Calculated properties

Compound, System, Functional, Remark, Result
CH2 adsorbed on Rh(111), -, rev-vdW-DF2, -, smallest bond length between C of the adsorbate and Rh of the surface 2.02 Å; smallest bond length between H of the adsorbate and Rh of the surface 1.81 Å; maximum C-H bond length within the adsorbate 1.20 Å
F-passivated 2×1 Si(100) surface with each dimer atom capped by a single F, "one impact of a neutral 25 eV Ar atom, incident along the normal, on a line that passes 1.31 Å from Si 2.5 Å below the top and 0.63 Å from Si 3.9 Å below the top, slab at 0 K", RPBE on r2SCAN geometries, "not checked against measurements; one trajectory, not a mean", "lasting energy change (of the relaxed slab holding the Ar and whatever left it, at rest, over the untouched slab and the free projectile) 5.12 eV"
"perovskite SrTiO3:La,Al (1 La_Sr + 1 Al_Ti per 4 f.u.)", "lowest-energy configuration found, zero stress, space group P2, pseudocubic axes with a ≤ b ≤ c", PBEsol on r2SCAN+rVV10 geometries, not checked against measurements, mean Born effective charge Z*aa of Ti 6.63 e; average Z*bb(Ti) 6.35 e; ⟨Z*cc⟩ of Ti 6.43 e; mean Born effective charge Z*aa of Al 3.85 e; average Z*bb(Al) 3.92 e; ⟨Z*cc⟩ of Al 3.98 e
gaseous GeMe3(NEt2), name: (diethylamino)trimethylgermane, binary-encounter-Bethe (BEB) theory on Hartree-Fock orbitals with an ωB97M-V threshold, not checked against measurements, "electron-impact ionization rate constant (Maxwellian EEDF, Te = 2 eV) 7.5e-16 m³/s; electron-impact ionization rate constant (Maxwellian EEDF, Te = 3 eV) 5.1e-15 m³/s; electron-impact ionization rate constant (Maxwellian EEDF, Te = 5 eV) 3.2e-14 m³/s; electron-impact ionization rate constant (Maxwellian EEDF, Te = 10 eV) 1.7e-13 m³/s"
Ti segregated to the coincidence interface between Ru(0001) and N-terminated wurtzite AlN(000-1), "Γ = 1/0.76 atoms/nm², 4:3 interface supercell, twisted by 30°, AlN lattice strained 0.5% and 0.5%", r²SCAN, "this method missed its lab check; an idealized interface, with no sites tried inside the AlN", "Rice-Wang embrittlement energy per solute atom, signed negative for embrittlers and positive for cohesion enhancers, solute ending up on the Ru fracture surface 1.34 eV; W_sep(segregated) − W_sep(clean), solute on the Ru free surface 0.28 J/m²"
gas-phase reaction AlCl3 + H2S → AlCl2(SH) + HCl, -, transition-state theory on CCSD(T)//ωB97M-V, not checked against measurements; the saddle lies below the separated products; the barrier from the reactants' complex may be much higher, log10 of the pseudo-first-order rate constant in s⁻¹ at 100 Pa of co-reactant and 200 °C 0.5; log10 of the pseudo-first-order rate constant in s⁻¹ at 100 Pa of co-reactant and 300 °C 1.0; log10 of the pseudo-first-order rate constant in s⁻¹ at 100 Pa of co-reactant and 400 °C 1.3
the reaction Mo(OH)* + H* → Mo* + H2O* on Si-terminated Mo5Si3(110), -, RPBE//rev-vdW-DF2, this method puts whole depositions too far uphill, reaction energy with each species adsorbed separately 1.81 eV
the gas-phase ion-pair formation e⁻ + SiH2Cl2 → SiHCl2⁺ + H⁻ + e⁻, -, ωB97M-V//ωB97X-D3(BJ), not checked against measurements, thermodynamic threshold energy at 0 K 10.83 eV
gas-phase bond fission of GeHBr2 yielding GeHBr + Br, -, PBE0-D3(BJ)//ωB97X-D3(BJ), not checked against measurements, bond dissociation energy D_0 2.16 eV
aqueous-phase conversion of [Ge(OH)5]⁻ to [Ge(C2O4)(OH)3(H2O)]⁻ by C2H2O4 with release of H2O, "ligand, in any protonation state: oxalate", PBE0-D3(BJ)/SMD//B3LYP-D4 with 12 explicit outer waters, "not checked against measurements, and ωB97M-V/SMD's mean absolute error on binding constants is 1.8 log units", decimal logarithm of the equilibrium constant K at 25 °C 11.1
oxygen vacancy with 2 incorporated hydrogen atoms near the interface of amorphous Al2O3 on amorphous InGaZn4O7, at a depth of 1.0 Å in amorphous InGaZn4O7 from interface 1, HSE, one site in one model; shallow levels aren't counted; the passivant doesn't stay bonded at the defect, energetically favored charge state with the Fermi level at the top of the valence band of amorphous InGaZn4O7 4 e; thermodynamically stable charge state for EF at the a-InGaZn4O7 CBM 2 e
substitutional C at the Si site near the interface between SiO2 and the polar faces of 4H-SiC, "SiO2 on carbon-face (000-1) 4H-SiC, site in the SiC 1.4 Å away from interface 2, with 4 nearest-neighbour C", r²SCAN, one site in one model; the same calculation in HSE06 missed its lab check, "spacing of the (q/q−1) and (q+1/q) charge transition levels, U_eff = ε(q/q−1) − ε(q+1/q), at q = 0 3.28 eV"